| formula | space group | system | functional | remark | result |
|---|---|---|---|---|---|
| zinc blende gallium monoarsenide | - | native As interstitial, net spin 0 μB at charge +1 and 1 μB at charge 0, in a metastable form at charge +1 | HISS | - | mass-weighted structural difference ΔQ = (Σ mi ΔR_i²)^½ between charge states +1 and 0 5.09 amu^½ Å; largest shift in atomic position between the relaxed +1 and 0 charge states 0.30 Å |
| β-Si3N4 | P63/m | Tc on Si's site, net spin 3 μB at charge -4 and 2 μB at charge -5 | DFT (r2SCAN) | one charge is never the lowest (negative U); an unsure charge correction | mass-weighted structural difference ΔQ = (Σ mi ΔR_i²)^½ between charge states -4 and -5 1.52 amu^½ Å; largest shift in atomic position between the relaxed -4 and -5 charge states 0.14 Å |
| wurtzite ZnO | P63mc | Ni on Zn's site, net spin 3 μB at charge +1 and 2 μB at charge 0 | DD-r2SCAN | - | mass-weighted structural difference ΔQ = (Σ mi ΔR_i²)^½ between charge states +1 and 0 1.57 amu^½ Å; largest shift in atomic position between the relaxed +1 and 0 charge states 0.18 Å |
| InGaZnO4 | P2/m | Hf on In's site next to interstitial O, with its cations ordered, on the In site with 6 O neighbours at a mean 2.19 Å, net spin 0 μB at charge +1 and 1 μB at charge 0, in a metastable form at charge +1 | DFT (r2SCAN) | one charge is never the lowest (negative U) | mass-weighted structural difference ΔQ = (Σ mi ΔR_i²)^½ between charge states +1 and 0 4.34 amu^½ Å; largest shift in atomic position between the relaxed +1 and 0 charge states 0.33 Å |